Computed values

Task: estimate the GGA-PBEsol result for Li_Zn in ZnGaInO4 [R3m] (1 of 4 replaced).
Answer: lattice constant a 3.313 Å, lattice constant c 25.72 Å, mean distance from the doped site to its 4 nearest neighbours 2.021 Å and change in volume per atom -0.571 %

Task: estimate the DFT-LDA result for orthorhombic Cu2GeSe3(100) surface (thickness t = 10.1 Å) (remark: doubtful).
Answer: density of states within about 0.2 eV of the Fermi level 0.267 states/eV per atom

Task: estimate the PBE+D3(BJ) result for a neutral N interstitial in ZrCl3 [P63/mcm] (24-atom cell).
Answer: largest shift of a host atom 1.085 Å

Task: estimate the GGA-PBE result for ordered Hf0.5Ti0.5GeSi(110) surface [F222] (thickness t = 6.5 Å).
Answer: computed band gap 0.0 eV